{"compound": "Ta₂O₃(SO₃)₂", "space_group": "P2₁/c", "method": "r2SCAN shifted to the HSE06 gap", "lowest photon energy with direct absorption coefficient α_dir ≥ 1 μm⁻¹ [eV]": 4.04, "computed energy difference ΔE (absorption onset minus band gap) [eV]": 0.08, "lowest photon energy with direct absorption coefficient α_dir ≥ 10 μm⁻¹ [eV]": 4.63, "direct contribution to the absorption coefficient at 589 nm [per μm]": 0.00, "limiting efficiency of a 0.5-micrometre-thick solar cell based on the direct absorption spectrum [%]": 0.0}
{"compound": "Na₂YGaCl₆", "space_group": "R3", "method": "r2SCAN+rVV10 shifted to the HSE06 gap", "lowest photon energy with direct absorption coefficient α_dir ≥ 1 μm⁻¹ [eV]": 4.97, "computed energy difference ΔE (absorption onset minus band gap) [eV]": 0.11, "lowest photon energy with direct absorption coefficient α_dir ≥ 10 μm⁻¹ [eV]": 4.98, "direct contribution to the absorption coefficient at 589 nm [per μm]": 0.00, "limiting efficiency of a 0.5-micrometre-thick solar cell based on the direct absorption spectrum [%]": 0.0}